Simulation summary

| formula | space group | method | formation energy [eV/atom] |
|---|---|---|---|
| HgMg2SeTe2 | I-4m2 | PET-OMAD-S (machine-learned potential) | -0.70 |
| W2ZrTiN4 | Pmm2 | PET-OMat-S (machine-learned potential) | -0.84 |
| CdSeTeZn | I212121 | DFT-PBE | -0.55 |
| NbO4Sn | Cmmm | SevenNet-0 (machine-learned potential) | -2.04 |